DFT results

Q: What does PBEsol give for CdZn$_3$SSe$_2$Te [No. 1]?
A: The electron band mass is 0.09 mₑ.

Task: estimate the vdW-DF3-opt2 result for MoWS$_4$ [No. 187] (+4.5% (0001) biaxial strain, out-of-plane dimension fixed).
Answer: energy difference ΔE with respect to the unstrained lattice 58.41 meV atom⁻¹ and mean biaxial stress (tension positive) 10.93 GPa